Simulation summary

K2AuI2Br3 (P1) was studied in HSE06, where its energy of mixing from K2AuI5 and K2AuBr5 in the C2/m structure equals -0.240 meV/atom.